Computed values

Q: What does harmonic transition-state theory on r2SCAN+rVV10//rev-vdW-DF2 give for MoH(CO)* → MoH* + CO* on Mo(110) (remark: the same calculation in rev-vdW-DF2 missed its lab check on barriers)?
A: The log₁₀ of the forward rate constant kf (s⁻¹) at 200 °C is 6.0, the log₁₀ of the forward rate constant kf (s⁻¹) at 300 °C is 7.3, the log₁₀ of the forward rate constant kf (s⁻¹) at 400 °C is 8.2 and the log10 of the reverse rate coefficient in s⁻¹ per surface site at 300 °C, for unit coverages of the reacting species is 11.3.

Task: estimate the harmonic transition-state theory on optB88-vdW//rev-vdW-DF2 result for the reaction Rh(acac)3* → Rh(acac)2* + acac* on Rh(111) precovered with 5.1 O per nm² (1.57 nm² cell, acac: acetylacetonate) (remark: the same calculation in rev-vdW-DF2 missed its lab check on clean surfaces' barriers; DFT didn't follow the whole path; may be too fast, as any rise to the separated fragments isn't counted).
Answer: log₁₀ of the forward rate constant kf (s⁻¹) at 200 °C 3.0, log₁₀ of the forward rate constant kf (s⁻¹) at 300 °C 5.0 and log₁₀ of the forward rate constant kf (s⁻¹) at 400 °C 6.4

Task: estimate the harmonic transition-state theory on optB88-vdW//rev-vdW-DF2 result for the reaction Mo(C6H6)* → Mo(cyclo[CCHCHCHCHCH])* + H* on Si-terminated tetragonal MoSi2(112) (remark: the same calculation in rev-vdW-DF2 missed its lab check on barriers).
Answer: log₁₀ of the forward rate constant kf (s⁻¹) at 200 °C -5.7, log₁₀ of the forward rate constant kf (s⁻¹) at 300 °C -2.4, log₁₀ of the forward rate constant kf (s⁻¹) at 400 °C -0.1 and log10 of the reverse rate coefficient in s⁻¹ per surface site at 300 °C, for unit coverages of the reacting species -4.2

Task: estimate the harmonic transition-state theory on rev-vdW-DF2 result for ring opening of adsorbed cyclo[CCHCHCHCH] to CHCHCHCHC* on Ru(0001) (remark: this method missed its lab check on barriers).
Answer: log₁₀ of the forward rate constant kf (s⁻¹) at 200 °C 7.0, log₁₀ of the forward rate constant kf (s⁻¹) at 300 °C 8.0, log₁₀ of the forward rate constant kf (s⁻¹) at 400 °C 8.8 and log₁₀ of the backward rate constant kb (s⁻¹) at 300 °C 0.2

Task: estimate the harmonic transition-state theory on r2SCAN+rVV10//rev-vdW-DF2 result for the reaction Ir(EtCp)(chd)* + O* → Ir(EtCp)* + cyclo[CH(O)CHCH2CH2CHCH]* on Ir(111) (chd: 1,3-cyclohexadiene) (remark: the same calculation in rev-vdW-DF2 missed its lab check on barriers; the path may rise further; only an estimate, as no saddle converged).
Answer: base-10 logarithm of the per-site forward rate constant in s⁻¹ at 200 °C and unit coverages 1.0, base-10 logarithm of the per-site forward rate constant in s⁻¹ at 300 °C and unit coverages 3.2, base-10 logarithm of the per-site forward rate constant in s⁻¹ at 400 °C and unit coverages 4.8 and log10 of the reverse rate coefficient in s⁻¹ per surface site at 300 °C, for unit coverages of the reacting species -20.6

Task: estimate the harmonic transition-state theory on r2SCAN+rVV10//rev-vdW-DF2 result for the reaction TiBr* → Ti* + Br* on Si-terminated C54-TiSi2(111) precovered with 8.8 Si per nm² (1.36 nm² cell) (remark: the same calculation in rev-vdW-DF2 missed its lab check on clean surfaces' barriers).
Answer: log₁₀ of the forward rate constant kf (s⁻¹) at 200 °C 1.1, log₁₀ of the forward rate constant kf (s⁻¹) at 300 °C 3.1, log₁₀ of the forward rate constant kf (s⁻¹) at 400 °C 4.4 and log10 of the reverse rate coefficient in s⁻¹ per surface site at 300 °C, for unit coverages of the reacting species 10.2